{"compound": "Li2AgSiO4", "space_group": "Pc, No. 7", "method": "r2SCAN", "magnetic moment per atom [μB per atom]": 0.00}
{"compound": "NbO(CO3)", "space_group": "P42/mnm, No. 136", "method": "r²SCAN+rVV10", "magnetic moment per atom [μB per atom]": 0.00}
{"compound": "ScSi", "space_group": "Amm2", "method": "r2SCAN", "magnetic moment per atom [μB per atom]": 0.00}
{"compound": "Nb5Mn3", "space_group": "Im-3m", "method": "r2SCAN", "remark": "the magnetic order is undecided", "magnetic moment per atom [μB per atom]": 0.08}
{"compound": "AlC (aluminum carbide)", "space_group": "C2/m, No. 12", "method": "r²SCAN+rVV10", "magnetic moment per atom [μB per atom]": 0.00}
{"compound": "PdGeAs2", "space_group": "P-3m1, No. 164", "method": "r²SCAN+rVV10", "magnetic moment per atom [μB per atom]": 0.00}
{"compound": "Li3ScNi2", "space_group": "Fd-3m", "method": "r2SCAN", "magnetic moment per atom [μB per atom]": 0.00}
{"compound": "LaGeP2", "space_group": "P-1, No. 2", "method": "r²SCAN+rVV10", "magnetic moment per atom [μB per atom]": 0.00}
{"compound": "Sc7HfO4N4", "space_group": "Cmmm", "method": "r2SCAN", "magnetic moment per atom [μB per atom]": 0.00}
{"compound": "Nb3Mn2FeC", "space_group": "Fd-3m", "method": "r2SCAN", "magnetic moment per atom [μB per atom]": 0.84}
{"compound": "ZnTiSb2O6", "space_group": "Pc, No. 7", "method": "r²SCAN+rVV10", "magnetic moment per atom [μB per atom]": 0.00}
{"compound": "Li5NbO4", "space_group": "P2/c", "method": "r2SCAN", "magnetic moment per atom [μB per atom]": 0.00}
{"compound": "Co3CuBeSi3 (cobalt copper beryllium silicide)", "space_group": "R3, No. 146", "method": "r2SCAN", "magnetic moment per atom [μB per atom]": 0.00}
{"compound": "RbIn3Al4Se8 (rubidium indium aluminum selenide)", "space_group": "P1, No. 1", "method": "r²SCAN+rVV10", "magnetic moment per atom [μB per atom]": 0.00}
{"compound": "Zn3SeS2", "space_group": "P31, No. 144", "method": "r²SCAN+rVV10", "magnetic moment per atom [μB per atom]": 0.00}
{"compound": "ScPd2Bi", "space_group": "Fm-3m", "method": "r²SCAN+rVV10", "magnetic moment per atom [μB per atom]": 0.00}